{"compound": "CsRbLi4BiSb", "space_group": "Pmm2", "system": "P = 8 GPa", "method": "MN15", "calculated smallest direct gap [eV]": 2.480}
{"compound": "CdTl2SiSe4", "space_group": "I-42m", "system": "constrained to the MgTl2SiSe4 lattice", "method": "PBEsol", "calculated smallest direct gap [eV]": 0.526}
{"compound": "RbCa2TaO5", "space_group": "Immm", "method": "evGW0@r²SCAN", "calculated smallest direct gap [eV]": 5.687}
{"compound": "ordered GaP0.8Sb0.2", "space_group": "R3m", "system": "P = 3 GPa", "method": "GW (G0W0 from r²SCAN)", "remark": "doubtful", "calculated smallest direct gap [eV]": 0.891}
{"compound": "TiSiC2", "space_group": "P-4m2", "system": "uniaxial [001] strain of -2%", "method": "HSE12s", "calculated smallest direct gap [eV]": 1.135}
{"compound": "RbKO", "space_group": "R-3m", "method": "PBEsol", "calculated smallest direct gap [eV]": 1.958}
{"compound": "NaLuS2", "space_group": "R-3m", "system": "+3% biaxial strain in the (0001) plane", "method": "DD-RSH-CAM", "calculated smallest direct gap [eV]": 5.061}
{"compound": "ordered Hg0.5Zn0.5S", "space_group": "Pna2_1", "system": "-1% equibiaxial strain in (001)", "method": "DD-r²SCANH", "calculated smallest direct gap [eV]": 1.979}